| crystal | space group | method | result |
|---|---|---|---|
| Ti<sub>3</sub>PdC<sub>2</sub> | P6<sub>3</sub>/mmc, hexagonal | r²SCAN | absorptive part ε<sub>2</sub> of the interband dielectric function averaged from 800 to 2500 nm 30 |
| NaNpSn2Cl8 | P-1 | r2SCAN+rVV10 shifted to the HSE06 gap | n(0) 1.88; ε<sub>inf</sub> 3.55; 589 nm refractive index 1.93; zero-frequency electronic birefringence Δn(0) 0.073; 589 nm birefringence 0.088; Abbe value 24 |
| Ti<sub>4</sub>CoRh | P4/mmm, tetragonal | r²SCAN | single-crystal elastic constant C11 281 GPa; single-crystal elastic constant C12 87.5 GPa; single-crystal elastic constant C13 108 GPa; single-crystal elastic constant C33 232 GPa; single-crystal elastic constant C44 91.0 GPa; single-crystal elastic constant C66 75.7 GPa |
| MgAl<sub>2</sub>Se<sub>4</sub> | P-42m, tetragonal | r2SCAN+rVV10 | bulk modulus 46 GPa |
| Ca<sub>2</sub>NiIn<sub>3</sub> | Pmm2, orthorhombic | r²SCAN | reflectivity (450 nm) 49 %; reflectivity (550 nm) 65 %; reflectivity (633 nm) 62 %; reflectivity (650 nm) 62 % |
| RaCu<sub>2</sub>O<sub>2</sub> | I4<sub>1</sub>/amd, tetragonal | r2SCAN shifted to the HSE06 gap | n(0) 2.22; ε<sub>inf</sub> 4.91; 589 nm refractive index 2.34; zero-frequency electronic birefringence Δn(0) 0.028; 589 nm birefringence 0.043; direct-transition absorption onset at α = 1 × 10⁴ cm⁻¹ 2.85 eV |
| C<sub>7</sub>H<sub>11</sub>MnN<sub>5</sub>O<sub>7</sub> | P-1, triclinic | r2SCAN+rVV10 | maximum spin moment within an atomic sphere 4.18 μB |
| MgMnV4O12 | C2 | r2SCAN+U shifted to the HSE06 gap | direct-transition absorption onset at α = 1 × 10⁴ cm⁻¹ 2.87 eV; calculated absorption onset relative to the band gap 0.03 eV; direct-transition absorption onset at α = 10 × 10⁴ cm⁻¹ 3.08 eV; direct optical absorption coefficient α at λ = 589 nm 0.00 per μm; photovoltaic efficiency limit of a 0.5 μm film from direct optical transitions 6.0 % |
| FeAmO<sub>3</sub> | Pnma, orthorhombic | r2SCAN+U | m<sub>h</sub>* along b 2.1 m0; m*<sub>h</sub>,a 4.1 m0; m<sub>h</sub>* (∥ c) 4.3 m0 |
| Chevrel phase HoMo<sub>6</sub>S<sub>8</sub> | - | r²SCAN | bulk modulus 97 GPa |
| Rb2RuCl2F4 | C2/m | r2SCAN+rVV10 | atomic volume 20 Å³/atom |
| V<sub>12</sub>Ge<sub>3</sub>Si | Pmmm, orthorhombic | r²SCAN | magnetic polarization J 0.13 T; P(E<sub>F</sub>) -33 % |